Simulation summary

Q: What does r²SCAN give for MgPt (space group P2$_1$3)?
A: The avg. imaginary dielectric constant from band-to-band transitions (800–2500 nm) is 45.8, the mean absorption cross section per unit volume of a small sphere in water at wavelengths from 700 to 1350 nm is 4.0 μm² per μm³ and the mean absorption cross section per unit volume of a small sphere in water at wavelengths from 400 to 700 nm is 21.4 μm² per μm³.

Q: What does optB86b-vdW give for ordered Sn$_{0.5}$Ge$_{0.5}$S (space group Pmn2$_1$)?
A: The calculated band gap is 0.76 eV.

Task: estimate the r²SCAN result for GdMnNiB6 (space group Imm2).
Answer: decomposition energy ΔE$_d$ (compound minus competing phases) 66 meV/atom and electronic DOS g(E$_F$) 0.27 per eV per atom

Q: What does r²SCAN give for La$_3$BN$_3$F$_3$ (space group P6$_3$/m)?
A: The mean atomic volume is 15.0 Å^3/atom.

Task: estimate the the learned potential PET-MAD, at its own relaxed structure and not DFT's result for BiMgO$_3$ (space group R$\bar{3}$).
Answer: equilibrium volume predicted by a machine-learned interatomic potential 13.42 Å^3/atom, MLIP formation energy of the MLIP-relaxed structure -1.762 eV per atom and energy above hull (E$_{hull}$) from relaxation with only a machine learning interatomic potential 91 meV/atom

Task: estimate the r²SCAN+rVV10 result for In3NbS2 (space group P-6m2).
Answer: net magnetic moment μ 0.00 μ_B/atom

Q: What does r²SCAN give for BiI$_2$Br (space group Imm2)?
A: The crystallographic density D$_x$ is 5.20 g cm⁻³, the decomposition energy ΔE$_d$ (compound minus competing phases) is 46 meV/atom and the E$_{coh}$ per atom is 2.12 eV per atom.

Q: What does r²SCAN give for NbV$_2$ (space group P6$_3$/mmc)?
A: The mean atomic volume is 15.1 Å^3/atom.

Task: estimate the r²SCAN result for La$_3$GaO$_6$ (space group Cmc2$_1$).
Answer: m$_h$* along the heaviest direction 14.8 mₑ, vertical energy spacing from the valence band edge to the next band below 0.07 eV, minimum interband spacing to the next-higher band over near-edge electron states 0.55 eV, minimum splitting between the top two valence bands near the VBM 0.01 eV, splitting between the spin-up and spin-down conduction band minima 0.00 eV and absolute VBM offset between spin channels 0.00 eV

Task: estimate the HSE result for Ba$_2$YTiO$_5$(OH) (space group Cm).
Answer: calculated band gap 4.45 eV

Task: estimate the HSE result for CsKHfCl$_6$ (space group P6$_3$mc).
Answer: calculated band gap 5.53 eV

Task: estimate the r²SCAN+rVV10 result for Ti$_2$CO (space group R$\bar{3}$m).
Answer: enthalpy of formation -2.00 eV per atom

Q: What does r²SCAN+U give for MnPtI$_6$ (space group P312)?
A: The largest atomic magnetic moment is 4.60 μB, the saturation magnetic polarisation J$_s$ is 0.00 T and the energy gain of the FM state over the most stable alternative spin configuration is -0.6 meV per magnetic atom.

Q: What does r²SCAN, harmonic give for LiBeN (space group P4/nmm)?
A: The lowest zone-centre optical mode frequency calculated with r2SCAN (negative if imaginary) is 185 cm⁻¹, the ω$_{max}$(Γ) (r2SCAN, no LO-TO splitting) is 911 cm⁻¹, the lowest cell-doubling phonon frequency (r2SCAN, negative if imaginary) is -76 cm⁻¹, the frequency of the most unstable phonon mode from r2SCAN (negative, or 0 if all modes are stable) is -76 cm⁻¹ and the highest r2SCAN phonon frequency is 988 cm⁻¹.

Task: estimate the r²SCAN result for RhIrPt (space group Pnma).
Answer: enthalpy of formation 0.01 eV per atom

Q: What does optB86b-vdW give for GeAs$_2$Te$_4$ (space group R$\bar{3}$m)?
A: The enthalpy of formation is -0.03 eV per atom.

Task: estimate the r²SCAN result for Li$_7$(CN$_2$)$_3$(N$_3$) (space group P$\bar{1}$).
Answer: calculated band gap 4.08 eV

Task: estimate the rev-vdW-DF2 result for Bi$_2$PoTe$_2$ (space group R$\bar{3}$m).
Answer: net magnetic moment μ 0.00 μ_B/atom

Task: estimate the r²SCAN result for ThAuSi (space group P$\bar{6}$m2).
Answer: ρ(300 K) 110.8 μΩ cm

Q: What does r²SCAN+rVV10 give for RbAgCrO$_4$ (space group P3m1)?
A: The enthalpy of formation is -1.65 eV per atom.

Q: What does r²SCAN, of the electrons alone, at long wavelengths give for LuSbO$_4$ (space group P2/c)?
A: The refraction index is 1.997 and the Δn is 0.063.

Task: estimate the HSE result for SrAl4O7 (space group C2/c).
Answer: calculated smallest direct gap 5.59 eV
When SrAl4O7 (C2/c) is measured, the optical gap is 5.11 eV (powder, doped with 15% Dy3+, combustion synthesis, UV absorption).

Task: estimate the r²SCAN+rVV10 result for In$_4$SeCl$_2$ (space group Cc).
Answer: crystallographic density D$_x$ 5.26 g cm⁻³ and E$_{coh}$ per atom 2.95 eV per atom

Q: What does r²SCAN+rVV10 give for K$_3$SrB$_5$O$_{10}$ (space group P$\bar{1}$)?
A: The mean atomic volume is 13.3 Å^3/atom.

Q: What does r²SCAN+rVV10 give for ZrSeS$_2$ (space group Pm)?
A: The effective mass of electrons is 0.31 mₑ.

Q: What does r²SCAN+rVV10 give for cubic potassium tetrahydroborate (space group F$\bar{4}$3m)?
A: The crystallographic density D$_x$ is 1.27 g cm⁻³, the decomposition energy ΔE$_d$ (compound minus competing phases) is 7 meV/atom and the E$_{coh}$ per atom is 3.22 eV per atom.
In experiments on KBH4 (F-43m), the density is 1.178 g/cm³ (cubic).

Q: What does r²SCAN, averaged at 300 K give for Ga3AsS3 (space group Pc)?
A: The average effective mass of holes is 1.28 mₑ.

Q: What does HSE give for ordered CaSn$_{0.5}$Ge$_{1.5}$Te$_3$ (space group Pm)?
A: The calculated band gap is 1.22 eV.

Task: estimate the HSE result for CsBiCl$_2$F$_2$ (space group Cmcm).
Answer: calculated smallest direct gap 5.29 eV

Task: estimate the GGA-PBEsol result for Ti$_2$Rh$_6$B (space group Fm$\bar{3}$m).
Answer: resistivity anisotropy ρ$_{max}$/ρ$_{min}$ 1.00, electron-phonon resistivity at room temperature along the direction of highest conductivity 16.02 μΩ cm, line resistivity at 8 nm linewidth and 300 K (square cross-section) 26.8 μΩ cm, τ$_{Drude}$(300 K) 14.6 fs, ħω_p (PBEsol) 4.58 eV and resistivity due to phonon scattering at 77 K, calculated with Ziman's formula 2.18 μΩ cm

Q: What does HSE give for Ra$_3$BaN$_4$H$_4$ (space group I4mm)?
A: The calculated band gap is 2.06 eV.

Q: What does PET-MAD, in a cluster expansion on structures that the potential relaxed and DFT didn't give for LiPd4InGe (space group P4/mmm) (pair: In Li)?
A: The order–disorder transition temperature from an MLIP-based cluster expansion is 3746 K, the antisite concentration at 1000 K from a cluster expansion fitted to a machine-learned potential is 0.0 % and the ordering energy ΔE$_{ord}$ (CE trained on ML potential energies) is 65 meV/atom.